r2SCAN predicts that ZnBeMo2N4 [P3m1] has a bulk modulus B of 274 GPa.
r2SCAN gives Pa2GeS [P4/mmm] a mean linear thermal expansion coefficient at 300 K within the full quasi-harmonic approximation (r2SCAN) of 7.2 10⁻⁶/K and a degree of cancellation of the positive thermal expansivity contribution by negative-γ phonon modes at T = 300 K (r2SCAN meta-GGA) of 4 %.
r2SCAN predicts that Na3Li2Fe3Zr4O15 [P-62m] has a net magnetization of 0.00 μB/atom.
r²SCAN+U predicts that Co₂InAlO₆ [C2, no. 5] has a ρ of 5.68 g/cc and a decomposition energy ΔEd (compound minus competing phases) of 68 meV atom⁻¹.